According to rev-vdW-DF2, the reaction Si3H8* → SiH3SiHSiH3* + H* on Co/Si-terminated CoSi2(110) (remark: this method missed its lab check; a lower path, on which other bonds change too, may exist; it probably has a faster way to split; only an estimate, as no saddle converged; a reactant or product has no intact minimum) has a transition-state energy relative to the gas-phase reactant of -0.28 eV.